[PBE+D3(BJ)] monoclinic InSe, ultrathin sheet, 1 layer thick: heat of formation = -0.3 eV per atom
[PW91] ordered Ga0.5Al0.5P0.75As0.25 (Pm, no. 6), Pb_Ga center (next to 2 As and 2 P), +3.6% biaxial strain in the (100) plane ({0001} of the parent hexagonal lattice), 12.5% Pb doping: calculated width of the largest electronic gap close to E_F = 0.580 eV, calculated E_LUMO − E_HOMO = 0.000 eV